{"compound": "rhombohedral TlMnF6", "space_group": "R-3", "method": "rMS-RPBEl", "net magnetic moment [μB/atom]": 0.5}
{"compound": "TaVPt6", "space_group": "Cmmm", "system": "+2.4% biaxial strain in the (001) plane", "method": "hybrid DFT (HSE06)", "net magnetic moment [μB/atom]": 0.2}
{"compound": "cubic Co2CuAl", "space_group": "Fm-3m", "method": "r²SCAN-L", "net magnetic moment [μB/atom]": 0.3}
{"compound": "orthorhombic PrScPt2Zn", "space_group": "F222", "method": "DFT (r2SCAN)", "net magnetic moment [μB/atom]": 0.5}